Q: What does TASK give for a Si vacancy near the interface of nitrided SiO2 on Si0.75Ge0.25(110) strained to Si (2.7 Å into Si₀.₇₅Ge₀.₂₅ from interface no. 1, site having 2 Ge and 2 Si atoms as bonding partners) (remark: one site in one model; a nearby site is lower; a lower state of another sort isn't counted; the defect moves or rebonds away from this site; includes a wider rearrangement of the stack; its rebonding leaves an atom further out short of a bond; the same calculation in HSE06 missed its lab check)?
A: The 0/-1 CTL relative to the Si₀.₇₅Ge₀.₂₅ VBM is 0.65 eV.

Task: estimate the TASK result for the O interstitial near the interface between HfO₂/SiO₂ and Si₀.₇₅Ge₀.₂₅(001) strained to Si (0.0 Å into the Si0.75Ge0.25 from interface 1, the upper (001) face of Si0.75Ge0.25 against SiO2, bonded to 2 Si at charge 0, bonded to 2 Si at charge -2) (remark: one site in one model; a metastable level in HSE06; its rebonding leaves an atom further out short of a bond; not converged with the cell's size; the same calculation in HSE06 missed its lab check).
Answer: -1/-2 CTL relative to the Si₀.₇₅Ge₀.₂₅ VBM 0.84 eV